orthorhombic magnesium orthovanadate (space group Cmce); DFT-r2SCAN; band edge's slope at 300 K (valence edge at a fixed lattice) 0.39 meV/K; band edge's zero point shift (valence edge at a fixed lattice) 359 meV; band edge's shift at 300 K (valence edge at a fixed lattice) 416 meV
chalcopyrite Ga0.5Al0.5As (space group I-42d); DFT-r2SCAN; band edge's slope at 300 K (conduction edge at a fixed lattice) -0.22 meV/K; band edge's zero point shift (conduction edge at a fixed lattice) -35 meV; band edge's shift at 300 K (conduction edge at a fixed lattice) -81 meV